Simulation summary

According to DFT-LDA, trigonal In3GaSe3S (P3m1, trigonal) (-4.5% (0001) biaxial strain) has an energy relative to the unstrained cell of 34.68 meV/atom and a mean in-plane stress, positive in tension of -5.032 GPa.

At the WC level, hcp Cu (P6_3/mmc, hexagonal) ((11-20) biaxial strain, ε∥ = +2.4%, ε⊥ = 0) (remark: doubtful) shows an energy relative to the unstrained cell of 13.76 meV/atom.